compound & system & method & remark & shortest O-H···N hydrogen bond length, from surface H to acceptor N [Å] & largest C-N bond length change upon adsorption [Å] \\
\hline
HNEt2 adsorbed on α-cristobalite SiO2(101) with 4.9 single silanols per nm² & associative (non-dissociative) adsorption at 0.61 nm⁻² & r2SCAN+rVV10 & at best metastable, as a reacted form is lower in r2SCAN+rVV10 & 1.58 & 0.015 \\